With r2SCAN+rVV10, we obtain for HgAg$_2$GeTe$_3$S (Cm) a m$_e$* along b of 0.096 mₑ, an electron effective mass m$_e$* at 15° from the (001) normal of 0.16 mₑ and an electron effective mass along a direction 15° from [100] of 0.24 mₑ.
Calculations on CuAsS$_2$ (Pna2$_1$) with DFT (r2SCAN) yield an electron effective mass along the a axis of 0.48 mₑ, a conduction-band effective mass along c of 0.82 mₑ and a m$_e$* along b of 1.2 mₑ.
With DFT (r2SCAN), we obtain for Ho2HfS5 (Pnma) a m$_e$* along b of 0.48 mₑ, a conduction-band effective mass along c of 0.84 mₑ and an electron effective mass along the a axis of 1.2 mₑ.
With DFT (r2SCAN), we obtain for SnBiO$_2$F (P2$_1$/m) an effective mass of conduction electrons along a direction inclined 10° to the reciprocal lattice vector a* of 0.49 mₑ, a m$_e$* along b of 0.70 mₑ and an effective mass of electrons at an angle of 10° to the crystallographic c axis of 1.0 mₑ.
With r2SCAN+U+rVV10, we obtain for MnK$_2$Br$_6$ (P2$_1$/c) an effective mass of conduction electrons along a direction inclined 7° to the reciprocal lattice vector a* of 0.62 mₑ, a m$_e$* along b of 0.63 mₑ and an effective mass of electrons at an angle of 7° to the crystallographic c axis of 0.67 mₑ.
Calculations on CdP$_2$O$_6$ (C2/c) with DFT (r2SCAN) yield an electron effective mass along a direction 9° from [100] of 0.51 mₑ and an effective mass of electrons in the plane perpendicular to that direction of 0.52 mₑ.
With DFT (r2SCAN), we obtain for SnEuF$_7$ (P2$_1$) a m$_e$* along b of 28 mₑ.
Calculations on shortite Na$_2$Ca$_2$C$_3$O$_9$ with DFT (r2SCAN) yield a m$_e$* along b of 0.74 mₑ, a conduction-band effective mass along c of 0.75 mₑ and an electron effective mass along the a axis of 0.81 mₑ.
With DFT (r2SCAN), we obtain for melilite-type CdBa$_2$Ge$_2$O$_7$ an ab-plane effective electron mass of 0.38 mₑ and a conduction-band effective mass along c of 0.46 mₑ.
With DFT (r2SCAN), we obtain for Zn$_2$PbSrF$_8$ (I-4) an ab-plane effective electron mass of 0.94 mₑ and a conduction-band effective mass along c of 2.0 mₑ.
Calculations on VUAgO$_6$ (P2$_1$/c) with DFT (r2SCAN) yield a m$_e$* along b of 3.6 mₑ and a conduction-band effective mass along c of 5.7 mₑ.
Calculations on AcTlSe$_2$ (R-3m) with r2SCAN+rVV10 yield an ab-plane effective electron mass of 0.68 mₑ and a conduction-band effective mass along c of 1.5 mₑ.
With DFT (r2SCAN), we obtain for AgLi$_2$F$_6$ (P4$_2$/mnm) a conduction-band effective mass along c of 20 mₑ.
With r2SCAN+U, we obtain for Ca3Fe2W2O12 (R3m) an ab-plane effective electron mass of 1.2 mₑ and a conduction-band effective mass along c of 5.4 mₑ.
Calculations on C$_{13}$H$_7$Cl$_2$FO$_2$ (P2$_1$) with r2SCAN+rVV10 yield a m$_e$* along b of 2.2 mₑ and an electron effective mass along a direction 7° from [100] of 13 mₑ.
With r2SCAN+rVV10, we obtain for C$_{28}$H$_{28}$P$_6$ (P-1) an effective mass of electrons at an angle of 9° to the crystallographic c axis of 1.2 mₑ, an electron effective mass m$_e$* (3° off the b-axis) of 2.3 mₑ and an effective mass of conduction electrons along a direction inclined 4° to the reciprocal lattice vector a* of 8.9 mₑ.
Calculations on AlPd$_2$Ti$_2$Sb (I-42d) with DFT (r2SCAN) yield an ab-plane effective electron mass of 1.1 mₑ and a conduction-band effective mass along c of 1.3 mₑ.
Calculations on C$_{10}$H$_{12}$N$_4$O$_2$SZn (P-1) with r2SCAN+rVV10 yield an electron effective mass at 15° from [1−10] of 3.0 mₑ, an electron effective mass at 15° from [111] of 11 mₑ and an electron effective mass at 17° from [10−1] of 19 mₑ.
With r2SCAN+rVV10, we obtain for C$_{26}$H$_{24}$Cd$_2$N$_6$O$_{14}$ (P-1) an electron effective mass at 12° from [101] of 21 mₑ.
Calculations on Bi$_2$CaO$_4$ (C2/c) with DFT (r2SCAN) yield an electron effective mass m$_e$* at 9° from the (001) normal of 0.63 mₑ, an electron effective mass along a direction 9° from [100] of 0.94 mₑ and a m$_e$* along b of 2.9 mₑ.
With DFT (r2SCAN), we obtain for Rb$_3$B$_{12}$H$_{12}$At (R-3m) an ab-plane effective electron mass of 0.38 mₑ and a conduction-band effective mass along c of 0.47 mₑ.
Calculations on MgNiMnF6 (P-31c) with r2SCAN+U yield an ab-plane effective electron mass of 22 mₑ and a conduction-band effective mass along c of 12 mₑ.
Calculations on CuNi$_2$P$_2$O$_8$ (P-1) with r2SCAN+U yield an electron effective mass m$_e$* (12° off the b-axis) of 5.7 mₑ and an effective mass of conduction electrons along a direction inclined 13° to the reciprocal lattice vector a* of 13 mₑ.
With DFT (r2SCAN), we obtain for hexagonal GaInO$_3$ (P6$_3$/mmc) an ab-plane effective electron mass of 0.23 mₑ and a conduction-band effective mass along c of 0.22 mₑ.